1. Al4FeMn3Y2C2 (No. 69): PBEsol electronic DOS in a window of about ±0.4 eV centered on the Fermi energy 0.621 states/eV per atom, spin polarization around the Fermi energy -10.60 %, polycrystalline shear modulus in the Voigt-Reuss-Hill approximation 102.1 GPa, E_Hill 251.1 GPa, largest normal-mode wavenumber at the simulation cell's Brillouin-zone center 672.5 cm-1, largest single-site spin moment (m_max) 1.063 Bohr magnetons